r²SCAN+U gives a random alloy of FeCrO3 (R-3c) a mean sizes of spin moments in atomic spheres (Fe) of 3.89 μB, a mean sizes of spin moments in atomic spheres (Cr) of 2.35 μB and a mean sizes of spin moments in atomic spheres (O) of 0.07 μB.
r²SCAN+U predicts that a random solid solution of YV0.5Al0.5O3 (Pnma, #62) has a mean sizes of spin moments in atomic spheres (V) of 1.50 μB.
r²SCAN+U gives a random alloy of V0.75Ga1.25O3 (C2/c) a mean sizes of spin moments in atomic spheres (V) of 1.50 μB.
DFT-r2SCAN predicts that a random solid solution of (Fe0.75Pd0.25)2MnAl (I4mm, #107) has a mean sizes of spin moments in atomic spheres (Fe) of 2.58 μB, a mean sizes of spin moments in atomic spheres (Pd) of 0.06 μB and a mean sizes of spin moments in atomic spheres (Mn) of 3.46 μB.
DFT-r2SCAN gives a random alloy of Cu3As0.5Fe0.5S4 (I-42m) a mean sizes of spin moments in atomic spheres (Cu) of 0.09 μB and a mean sizes of spin moments in atomic spheres (Fe) of 3.28 μB.
DFT-r2SCAN predicts that a random solid solution of V3Si0.25Ga0.75 (Pm-3n, #223) has a mean sizes of spin moments in atomic spheres (V) of 0.72 μB.
DFT-r2SCAN predicts that a random solid solution of Cu2Hg0.75Fe0.25GeS4 (I-42m, #121) has a mean sizes of spin moments in atomic spheres (Fe) of 3.24 μB.
DFT-r2SCAN gives a random solid solution of (Mg0.9285Mn0.0715)2Si (Fm-3m, #225) a mean sizes of spin moments in atomic spheres (Mn) of 4.12 μB.